{"formula": "silicon nitride wet-etch step in which two HF molecules cleave the Si-N bond of the model cluster Si(OH)3-NH2 in water", "case": "3 further explicit waters, etchant at 1 mol/L, its parts already together, associative path", "xc": "r2SCAN-D4/SMD//B3LYP-D4", "remark": "this method missed its lab check", "ΔG(separated reactants → reactant complex) at 25 °C [kJ/mol]": -16.3, "free energy of TS1 (Si–F formation with H transfer) relative to the isolated reactants at 25 °C [kJ/mol]": -10.7, "relative Gibbs energy of the intermediate adduct (25 °C, separated reactants taken as zero) [kJ/mol]": -49.2, "Gibbs free energy of TS2 (Si–N bond cleavage) relative to the separated reactants at 25 °C [kJ/mol]": -33.2, "ΔG(separated reactants → product complex) at 25 °C [kJ/mol]": -85.9}
{"formula": "the aqueous cleavage of the Si-N bond of SiCl(OH)2-NHSiH3 (a cluster model of nitride with leftover Cl) by F⁻", "case": "3 further explicit waters, etchant at 1 mol/L, associative path", "xc": "ωB97M-V/SMD//B3LYP-D4", "remark": "this method missed its lab check", "ΔG(separated reactants → reactant complex) at 25 °C [kJ/mol]": 11.9, "G(TS1) − G(separated reactants) for Si–F formation at 25 °C [kJ/mol]": 23.6, "relative Gibbs energy of the intermediate adduct (25 °C, separated reactants taken as zero) [kJ/mol]": -14.7, "ΔG(TS2, Si–N cleavage + 2 H transfers) vs. separated reactants at 25 °C [kJ/mol]": 73.4, "ΔG(separated reactants → product complex) at 25 °C [kJ/mol]": -31.8}
{"formula": "cleavage of the Zr–O bond by NH3 in water for the Zr(OH)3-OZr(OH)3 cluster model of ZrO2", "case": "3 further explicit waters, etchant at 1 mol/L, a path on which the metal first binds the new group", "xc": "LC-ωPBE-D3(BJ)/SMD//B3LYP-D4", "remark": "this method missed its lab check; includes the metal's uptake of water; the metal may hold too few waters; forms with a further bridge, which can be much lower, were left out", "ΔG(separated reactants → reactant complex) at 25 °C [kJ/mol]": -56.5, "G(TS1) − G(separated reactants) for Zr–N formation at 25 °C [kJ/mol]": -38.7, "ΔG of the intermediate vs. separated reactants (bond intact, new ligand other than H2O on the metal, 25 °C) [kJ/mol]": -90.9, "Gibbs free energy of TS2 (Zr–O bond cleavage) relative to the separated reactants at 25 °C [kJ/mol]": -25.2, "ΔG(separated reactants → product complex) at 25 °C [kJ/mol]": -41.7}
{"formula": "Si-F cleavage by H2O(l) in SiH3-F", "case": "3 further explicit waters, in pure water, associative path", "xc": "r2SCAN-D4/SMD//B3LYP-D4", "remark": "this method missed its lab check", "ΔG(separated reactants → reactant complex) at 25 °C [kJ/mol]": 19.6, "Gibbs free energy of the first intermediate (adduct) relative to the separated reactants at 25 °C [kJ/mol]": 17.1, "Gibbs free energy of the second intermediate (adduct) relative to the separated reactants at 25 °C [kJ/mol]": 50.7, "ΔG(separated reactants → product complex) at 25 °C [kJ/mol]": 19.0}
{"formula": "NH3-assisted hydrolysis of the Si-F bond of Si(SiH3)3-F (cluster model of halogen-etched Si) in water", "case": "3 further explicit waters, etchant at 1 mol/L, associative path", "xc": "LC-ωPBE-D3(BJ)/SMD//B3LYP-D4", "remark": "this method missed its lab check", "ΔG(separated reactants → reactant complex) at 25 °C [kJ/mol]": 19.1, "free energy of TS1 (Si–O formation with H transfer) relative to the isolated reactants at 25 °C [kJ/mol]": 22.4, "relative Gibbs energy of the intermediate adduct (25 °C, separated reactants taken as zero) [kJ/mol]": 17.2, "Gibbs free energy of TS2 (Si–F bond cleavage) relative to the separated reactants at 25 °C [kJ/mol]": 33.8, "ΔG(separated reactants → product complex) at 25 °C [kJ/mol]": -5.1}
{"formula": "the aqueous cleavage of the Si-C bond of Si(OH)F2-CH2SiH3 (a cluster model of SiC or SiCO) by OH⁻", "case": "3 further explicit waters, etchant at 1 mol/L, associative path", "xc": "DLPNO-CCSD(T)/CBS//B3LYP-D4 plus ωB97M-V/SMD solvation", "remark": "this method missed its lab check", "ΔG(separated reactants → reactant complex) at 25 °C [kJ/mol]": -30.7, "relative Gibbs free energy of TS1 (Si-O bond forming and 2 H transfers, 25 °C, separated reactants set to zero) [kJ/mol]": 35.5, "relative Gibbs energy of the intermediate adduct (25 °C, separated reactants taken as zero) [kJ/mol]": -36.2, "free energy of the second transition state (Si–C bond breaking and hydrogen transfer) relative to the isolated reactants at 25 °C [kJ/mol]": 92.1, "ΔG(separated reactants → product complex) at 25 °C [kJ/mol]": -113.5}
{"formula": "Si–Cl bond cleavage in SiCl2(OH)-Cl by HF in aqueous solution", "case": "3 further explicit waters, etchant at 1 mol/L, associative path", "xc": "PBE0-D3(BJ)/SMD//B3LYP-D4", "remark": "this method missed its lab check", "ΔG(separated reactants → reactant complex) at 25 °C [kJ/mol]": 10.6, "relative Gibbs free energy of TS1 (Si-F bond forming and 2 H transfers, 25 °C, separated reactants set to zero) [kJ/mol]": 48.7, "relative Gibbs energy of the intermediate adduct (25 °C, separated reactants taken as zero) [kJ/mol]": 1.6, "Gibbs free energy of TS2 (Si–Cl bond cleavage) relative to the separated reactants at 25 °C [kJ/mol]": 5.8, "ΔG(separated reactants → product complex) at 25 °C [kJ/mol]": -29.4}
{"formula": "Si–Si scission by OH⁻(aq) at SiF-Si in the Si(100) cluster model (dimer backbond, H-terminated Si9 cage)", "case": "3 further explicit waters, etchant at 1 mol/L, associative path", "xc": "ωB97M-V/SMD//B3LYP-D4", "remark": "this method missed its lab check", "ΔG(separated reactants → reactant complex) at 25 °C [kJ/mol]": 34.0, "free energy of TS1 (Si–O formation with H transfer) relative to the isolated reactants at 25 °C [kJ/mol]": 38.2, "Gibbs free energy of the first intermediate (adduct) relative to the separated reactants at 25 °C [kJ/mol]": -27.2, "G(TS2) − G(separated reactants) for the Si–Si bond-breaking step at 25 °C [kJ/mol]": -5.3, "relative Gibbs energy ΔG of INT2 (bond cleaved, incoming group bound to the central atom, 25 °C, separated reactants as zero) [kJ/mol]": -15.8, "G_rel of the 3rd TS (H transfer, T = 25 °C, zero at separated reactants) [kJ/mol]": -4.3}
{"formula": "the aqueous cleavage of the Si-O bond of Si(OH)2-O in the ring Si(OH)2O(SiH2O)3 (a cluster model of SiO2) by HF with H3O⁺", "case": "3 further explicit waters, etchant at 1 mol/L, its parts already together, associative path", "xc": "PBE0-D3(BJ)/SMD//B3LYP-D4", "remark": "this method missed its lab check", "ΔG(separated reactants → reactant complex) at 25 °C [kJ/mol]": 20.1, "relative Gibbs free energy of TS1 (Si-F bond forming and 3 H transfers, 25 °C, separated reactants set to zero) [kJ/mol]": 66.9, "relative Gibbs energy of the intermediate adduct (25 °C, separated reactants taken as zero) [kJ/mol]": 34.8, "ΔG(TS2, Si–O cleavage + 2 H transfers) vs. separated reactants at 25 °C [kJ/mol]": 56.1, "ΔG(separated reactants → product complex) at 25 °C [kJ/mol]": 13.7}
{"formula": "aqueous In-As scission with HF2⁻ as the etching species (In(OH)2(H2O)-AsH2 cluster for InAs)", "case": "3 further explicit waters, etchant at 1 mol/L, a path on which the metal first binds the new group", "xc": "r2SCAN-D4/SMD//B3LYP-D4", "remark": "this method missed its lab check; includes the metal's uptake of water; the metal may hold too few waters", "ΔG(separated reactants → reactant complex) at 25 °C [kJ/mol]": -26.4, "G(TS1) − G(separated reactants) for In–F formation at 25 °C [kJ/mol]": -9.6, "ΔG of the first intermediate (bond unbroken, new non-aqua ligand on the metal) vs. separated reactants at 25 °C [kJ/mol]": -27.6, "free energy of the hydrogen-transfer transition state TS2 with respect to the isolated reactants at 25 °C [kJ/mol]": 45.4, "free energy of intermediate 2, with the bond unbroken and a new non-aqua ligand on the metal centre, relative to the isolated reactants at 25 °C [kJ/mol]": 11.1, "Gibbs free energy of TS3 (In-F bond formation) relative to the separated reactants at 25 °C [kJ/mol]": 42.9}
{"formula": "breaking of the Si-Si bond by HF2⁻ in aqueous solution (silicon below its native oxide modeled as the cluster Si(OSiH3)(SiH3)2-SiH3)", "case": "3 further explicit waters, etchant at 1 mol/L, direct path with no adduct", "xc": "LC-ωPBE-D3(BJ)/SMD//B3LYP-D4", "remark": "this method missed its lab check", "ΔG(separated reactants → reactant complex) at 25 °C [kJ/mol]": 33.8, "G_TS1 − ΣG(isolated reactants) at 25 °C (forming Si–F and breaking Si–Si with H transfer) [kJ/mol]": 120.6, "Gibbs free energy of the intermediate (bond cleaved, new group on the central atom) relative to the separated reactants at 25 °C [kJ/mol]": 97.8, "ΔG(separated reactants → product complex) at 25 °C [kJ/mol]": -67.3}
{"formula": "the aqueous cleavage of the Al-N bond of Al(OH)2(H2O)-NHAl(OH)2(H2O) (a cluster model of AlN) by NH2OH (by its O)", "case": "3 further explicit waters, etchant at 1 mol/L, a path on which the metal first binds the new group", "xc": "ωB97M-V/C-PCM//B3LYP-D4", "remark": "this method missed its lab check; includes the metal's uptake of water; the metal may hold too few waters; forms with a further bridge, which can be much lower, were left out", "ΔG(separated reactants → reactant complex) at 25 °C [kJ/mol]": -24.6, "free energy of TS1 (Al–O formation with H transfer) relative to the isolated reactants at 25 °C [kJ/mol]": 29.1, "ΔG of the intermediate vs. separated reactants (bond intact, new ligand other than H2O on the metal, 25 °C) [kJ/mol]": -14.9, "Gibbs free energy of TS2 (Al–N bond cleavage) relative to the separated reactants at 25 °C [kJ/mol]": 29.5, "ΔG(separated reactants → product complex) at 25 °C [kJ/mol]": -58.5}